Simulation summary

According to vdW-DF-cx, the (100) facet of ordered In0.8Ga0.2As0.2Sb0.8 (space group I-4m2, #119) (6.7 Å thin film) has an ionization potential of 4.51 eV. According to HSE06, Ca4PbTe5 (space group I4/mmm, #139) has a calculated lowest direct band-gap energy E_dir of 1.750 eV. According to PBEsol, a neutral Se(Te) center (3-fold site) in a sheet of Te2Se (in the selenium-rich limit, using a cell of 48 atoms) has a defect formation energy of -0.04 eV. According to HSE06, the (100) facet of Al3As2Sb (space group Pmn21, #31) (12.4 Å thin film) has a calculated bandgap energy of 1.53 eV. At the HISS level, a (001) film of Rh4Pd (about 14 Å thick ({110} on the underlying cubic axes), with Co for the outermost Rh) shows a calculated bandgap energy of 0.00 eV. According to PBEsol, a neutral O interstitial in Sr2IrGaO6 (space group C2/m) (30-atom cell, from the pure elements) (remark: doubtful) has a defect formation energy of 1.56 eV. At the rVV10 level, a S(O) center (4-fold site) in BaCa2MgSi2O8 (space group P-3, #147) (12.5% S-doped) shows a calculated maximum gap around the Fermi energy of 4.240 eV and a calculated gap between the highest occupied and lowest unoccupied levels of 4.240 eV. According to r2SCAN+D3(BJ)-ATM, a neutral V(Pd) center in BaCa3Pd (space group I4mm, #107) (supercell size: 25 atoms, reference: pure elements) has a defect formation energy of 1.56 eV. According to HSE06, a P(Se) center in ordered CdSe0.4Te0.6 (space group Cm, #8) (substitution level 1/6) (remark: doubtful: it includes the strain energy of another functional's geometry) has a ΔE_sub of 2.46 eV. According to PBEsol, a neutral Ge vacancy (site 2 of 2) in GeSi3 (space group P3m1) (32-atom cell, Ge-rich) has a defect formation energy of 3.12 eV. At the HSE06 level, Zr4GaC2 (space group Cmcm, #63) shows a D(E) averaged from about 0.4 eV below to about 0.4 eV above E_F of 0.377 states/eV per atom. At the PBEsol level, a neutral O(i) center in BaSrNCl (space group R3m, #160) (supercell size: 28 atoms, reference: pure elements) shows a defect formation energy of -2.79 eV.